compound & symmetry & case & theory & calculated band-gap energy [eV] \\
\hline
Li$_6$UO$_6$ (hexalithium uranate) & R$\bar{3}$m, no. 166 & (10$\bar{1}$1) facet, thickness t = 5.2 Å & hybrid DFT (HSE06) & 4.15 \\
AgIn$_{12}$Bi$_6$ & R$\bar{3}$, no. 148 & - & hybrid DFT (HSE06) & 0.00 \\